Calculated properties

Crystal	Case	Method	Remark	0/-2 CTL referenced to the 4H-SiC VBM [eV]
C on Si's site near the interface of SiO2 on the polar faces of 4H-SiC	2.3 Å into the amorphous SiO2 from interface 2, the C face, (000-1), of 4H-SiC against SiO2, at a site bonded to 4 O	HISS	one site in one model; includes a wider rearrangement of the stack; involves a charge that breaks a bond of the interface's own; not converged with the cell's size; the same calculation in HSE06 missed its lab check	3.12